Computed values

Within optB86b-vdW+SOC, the (0 0 1) face of CmAs in Fm-3m (14.5 Å film) is found to have a work function Φ of 4.0 eV.
The (10-10) face of Ni2Si in P-62m (22.1 Å film) was studied in r2SCAN+rVV10, where its work function Φ equals 5.1 eV. When Ni2Si (Pnma) is measured, the work function is 4.79 eV (polycrystal).
Within hybrid DFT (HSE06), the (0 0 1) face of FeNi2 in Cmcm (8.7 Å film) (remark: doubtful: the cells may be in different spin or electronic states, so their differences needn't come from the stated change) is found to have a work function Φ of 4.2 eV.
A (110)-oriented film of Sr2Ir (about 8 Å thick, with Rh for the outermost Ir) was studied in PBEsol+SOC, where its work function Φ equals 2.9 eV.
The (0 0 1) face of MnSbTe in P21/c (11.8 Å film) was studied in BEEF-vdW, where its work function Φ equals 4.8 eV.
The (1 1 0) face of TaO in Pm-3m (12.8 Å film) was studied in HISS, where its work function Φ equals 3.1 eV.
The (11-20) face of BaPdCuSi in R3m (4.2 Å film) was studied in DFT (r2SCAN), where its work function Φ equals 2.8 eV.
Within DFT-PBEsol, the (11-20) face of Nb3VGa2C2 in P3m1 (6.1 Å film) is found to have a work function Φ of 3.7 eV.